Calculated properties

zirconium platinum antimonide Zr3Pt4Sb4 [Pc]
functional: HSE06 with spin-orbit coupling
HSE06 direct–fundamental gap difference including SOC: 0.05 eV
HSE06 band gap reduction due to spin-orbit coupling: 0.11 eV

K-Hg-Sn-Bi compound K5Hg3Sn2Bi [Cmc21]
functional: HSE06 with spin-orbit coupling
HSE06 direct–fundamental gap difference including SOC: 0.11 eV
HSE06 band gap reduction due to spin-orbit coupling: -0.30 eV
band gap calculated using HSE06 without spin–orbit coupling: 0.00 eV

orthorhombic palladium disulfide
functional: HSE06 with spin-orbit coupling
HSE06 direct–fundamental gap difference including SOC: 0.84 eV
HSE06 band gap reduction due to spin-orbit coupling: 0.00 eV

Cu2CdGeTeSe3 [Cm]
functional: HSE06 with spin-orbit coupling
HSE06 direct–fundamental gap difference including SOC: 0.00 eV
HSE06 band gap reduction due to spin-orbit coupling: 0.12 eV